Computed values

HSE06 predicts that V_O–H complex near the a-La2O3/a-SiO2 interface (1.8 Å into the a-La2O3 from interface 1) (remark: one site in one model; the glass itself may hold the carrier; a lower electronic state wasn't relaxed; this method missed its lab check) has a 0/-1 trap level above the valence band edge of amorphous La2O3 of 4.34 eV.

HISS predicts that missing O atom near the interface of amorphous La2O3 with amorphous HfO2 (mixed Hf/La coordination (1 Hf, 3 La), 0.5 Å inside a-La2O3 from interface 1) (remark: one site in one model; the same calculation in HSE06 missed its lab check) has a +1/0 trap level above the valence band edge of amorphous La2O3 of 4.19 eV.